Simulation summary

Task: estimate the PBEsol result for Y<sub>2</sub>Co<sub>4</sub>SiGe in Amm2 ((110)-layered antiferromagnetic order).
Answer: volumetric mass density 7.008 g/cc and mean NN distance 2.412 Å

Task: estimate the PBEsol+SOC result for NdIrSb in I41md (at 3 GPa).
Answer: magnetic moment per atom 1.03 μ_B/atom

Task: estimate the r²SCAN result for CaCu in P6<sub>3</sub>/mmc.
Answer: stiffness matrix element C44 9.34 GPa, Poisson's ratio (Voigt–Reuss–Hill average) 0.308, longitudinal wave velocity of the polycrystalline aggregate 3.914 km/s, polycrystalline transverse sound velocity 2.061 km/s and θ<sub>D</sub> from the mean sound velocity 230.1 K

Task: estimate the SCAN result for CsAsH in C2/m (remark: doubtful: it includes the strain energy of another functional's geometry).
Answer: formation energy -0.40 eV per atom

Task: estimate the AM05 result for Cs<sub>6</sub>AgAuS<sub>2</sub> in P-6m2.
Answer: hole conductivity effective mass (directional harmonic mean) 3.237 m_0

Q: What does HSE06 give for lanthanum tantalate (LaTaO<sub>4</sub>) in Cmc2<sub>1</sub> (uniaxial strain ε = -3% along [100])?
A: The calculated smallest valence-to-conduction band gap at the same k-point is 5.365 eV.

Task: estimate the mBEEF result for Pd2C in I4/mcm (on the lattice of Pd2B).
Answer: density of states within about 0.2 eV of the Fermi energy 0.440 states/eV per atom

Q: What does PBE0 give for MgSn<sub>2</sub>PbTe<sub>4</sub> in P2/m?
A: The calculated bandgap is 0.85 eV.

Q: What does r²SCAN give for InAlWO6 in P-31c (-1.2% biaxial strain in the (11-20) plane)?
A: The electron effective mass m* is 1.08 m_0.

Q: What does r²SCAN give for BaSrHfS<sub>4</sub> in Cmmm (under biaxial strain of -0.5% in the (001) plane)?
A: The E<sub>strain</sub> is 0.468 meV per atom and the average in-plane normal stress (+ tensile, − compressive) is -0.564 GPa.

Q: What does PBEsol give for MoCo<sub>5</sub> in Cmmm (under biaxial strain of -3% in the (100) plane)?
A: The density of states within about 0.2 eV of the Fermi energy is 1.326 states/eV per atom, the spin polarisation in the vicinity of the Fermi level is -18.65 %, the largest single-site spin moment (m<sub>max</sub>) is 0.984 μB, the E<sub>strain</sub> is 24.09 meV per atom and the average in-plane normal stress (+ tensile, − compressive) is -12.36 GPa.

Task: estimate the PBEsol result for MnAu<sub>6</sub>Zn in C2/m.
Answer: formation energy -0.09 eV per atom